Calculated properties

| crystal | space group | functional | result |
|---|---|---|---|
| PuTeO$_5$ | Pbcm | r2SCAN+rVV10 | net moment 0.29 μB per atom |
| Ba-Sr-In compound BaSr$_5$In$_6$ | Cmmm | r²SCAN | resistivity times mean free path along worst axis 29.9 ×10⁻¹⁶ Ω m² |